Calculated properties

Al2O3 on In0.5Ga0.5As(110), Al atom (bonded to 4 O at 1.79 to 1.89 Å and 1 F at 1.83 Å; bonded to the added F; 1.4 Å into the amorphous Al2O3 from the interface) at a Ga dangling bond (backed by three As) with added F (charge 0; 0.6 Å into the In0.5Ga0.5As from the interface) in a stack
functional: r2SCAN ΔSCF on HSE06 geometries
remark: atoms' shifts narrowly missed their lab check; one small model of the interface; the alloy is an ordered stand-in; the frozen core made Al's shifts 12% off in test molecules
Al 2p core-level shift (CLS) referenced to the same atom in the defect-free cell: -0.05 eV

reaction Si3H8* → SiH3SiH2* + SiH3* on Co/Si-terminated CoSi(100) precovered with 8.5 Cl per nm², in-plane cell area 1.17 nm²
functional: rev-vdW-DF2
remark: this method missed its lab check on clean surfaces' barriers; the surface itself rearranges; the layer rearranges into a higher form than its reference, and a lower one may exist; no saddle, and the path may rise further
peak energy of the proposed pathway relative to the adsorbed products at infinite separation: 1.96 eV

wurtzite ZnO in P6_3mc, S at the O position next to Cu at the Zn position, charge-state-specific ground-state geometry
functional: HSE06
remark: not checked against measurements
formation energy relative to the unstrained crystal at -1.5% hydrostatic volume strain, defect charge 0: 158 meV
formation energy relative to the unstrained crystal at +1.5% hydrostatic volume strain, defect charge 0: -154 meV
strain-induced shift in formation energy under -2% in-plane biaxial strain on (001), charge state q = 0: 241 meV
strain-induced shift in formation energy under +2% in-plane biaxial strain on (001), charge state q = 0: -263 meV
formation energy at -1% strain under [100] uniaxial stress relative to the unstrained crystal, charge state 0, energetically most favourable orientation: 24 meV
formation energy at +1% strain under [100] uniaxial stress relative to the unstrained crystal, charge state 0, energetically most favourable orientation: -58 meV

the product complex of the gas-phase abstraction B(CH3)3 + NH2 → B(CH2)(CH3)2 + NH3, doublet
functional: ωB97X-D3(BJ)
ΔS with respect to the free reactants at 298 K and 1 bar: -152.0 J/(mol K)
B···N separation in the additional bonding contact between the reactants: 1.72 Å
B-N Mayer bond order (extra bond between the reactants): 0.64
net Hirshfeld charge on the first reactant moiety: -0.22 e
integrated spin density on the atoms of reactant 1: 0.95

F⁻-induced Si–N bond scission in SiF3-N(SiH3)2 (a cluster representing silicon nitride) in water, microsolvated by 6 extra waters, 1 mol/L etchant, associative route
functional: ωB97M-V/SMD//B3LYP-D4
remark: this method missed its lab check; ωB97M-V's Si-N barriers are far below those from measured etch rates
gas-phase electronic energy term in the Gibbs free energy barrier ΔG‡ at 25 °C: 97.1 kJ/mol
solvation contribution to the Gibbs free energy of activation (implicit solvent, 25 °C): -42.8 kJ/mol
zero-point energy contribution to the Gibbs free energy of activation at 25 °C: -13.1 kJ/mol
ΔH‡_thermal (25 °C, excl. ZPE): -5.3 kJ/mol
entropy term (-TΔS) of the free energy barrier at 25 °C: 13.1 kJ/mol

thermal ALD of Ir on Ir(111) using CpIr(C2H4)2 and NH3, doses: 10 Pa for 2 s then 100 Pa for 10 s, with 5 s purges
functional: a mean-field microkinetic model on r2SCAN+rVV10//rev-vdW-DF2 (worse than guessing on published processes)
remark: this model missed its lab check; the model has no sink for the precursor's carbon, so any that stays limits growth; no sign that the precursor is stable
ALD window upper limit (scan range 50–400 °C): 400 °C

NH3* → NH2* + H* on Ru(0001) at a MeCp precoverage of 1.9 nm⁻², in-plane cell area 1.59 nm²
functional: RPBE//rev-vdW-DF2
remark: the clean surface's cell may differ in width
ΔETS relative to the clean surface (gas-phase reference for both): 0.14 eV

TiB2 in P6/mmm, Rh at the B position, chemical potentials bounded by the elemental phases or spontaneous vacancy formation, competing compounds not considered
functional: PBEsol on r2SCAN geometries
remark: not checked against measurements; may not be converged with the cell's size
defect formation energy of dissolved Rh, Ti-rich chemical potentials, bulk Rh reference: 4.31 eV
defect formation energy of dissolved Rh, B-rich chemical potentials, bulk Rh reference: 6.00 eV

interstitial H in amorphous In-Ga-Sn-Zn oxide (In:Ga:Sn:Zn = 2:1:1:2), 145-atom sample no. 3
functional: HSE06
remark: a learned potential made the glass; not checked against measurements; the RPA puts such levels lower in energy
E_CBM − ε(+1/-1) for the lowest-energy site at each q (hydride only at q = -1): -0.75 eV
E_CBM − ε(+1/-1), each charge state in its own ground-state site: -0.34 eV

a-InGaZnO (In:Ga:Zn = 2:1:2), Zn atom (bonded to 4 O; 3.02 Å from the defect) at interstitial H (charge -1; as a hydroxyl; nearest metals Zn at 2.4 Å, In at 2.5 Å, Zn at 2.6 Å, Zn at 3.0 Å and In at 3.0 Å)
functional: r²SCAN
remark: such values missed their lab check; a learned potential made the glass; it may ionize in a larger cell; metals trap two of the electrons, and in HSE06 such forms are almost never as stable as charge +1; includes a lasting rearrangement of the glass; the sign means little, as η is near 1
⁶⁷Zn C_Q: 17.4 MHz
EFG tensor asymmetry: 0.96

tetragonal rutile SnO2, Pd at the Sn position, charge -1, spin 1/2, about C2h symmetry, nucleus: Sn with 6 O at 1.99 to 2.08 Å, 3.72 Å from the atom with the most spin, mean of 2 alike
functional: DD-PBE0 on HSE06 geometries
remark: rough, as it's sensitive to the k-mesh; the isotropic part lacks core polarization
a_iso(¹¹⁹Sn): -56.0 MHz
axial component b of the tin-119 hyperfine tensor (A∥ = A_iso + 2b): -5.41 MHz

β-Ga2O3 in C2/m, Ge on Ga's site next to Mg on Ga's site, charge +1, spin 1/2, on the Ga site with 4 O at a mean 1.84 Å and the Ga site with 6 O at a mean 2.00 Å, about C1 symmetry
functional: r2SCAN on HSE06 geometries
total gallium spin population: -0.03 electrons
total germanium spin population: 0.00 electrons
total magnesium spin population: 0.00 electrons
total oxygen spin population: 1.03 electrons